Computed values

[r²SCAN] HfSeO₅ in Pnma (remark: doubtful: it includes the strain energy of another functional's geometry): formation energy = -1.93 eV per atom
[PET-OMAD-S (machine-learned potential)] GeSi2O6 in C222, at 2 GPa: volume = 14.4 Å³ per atom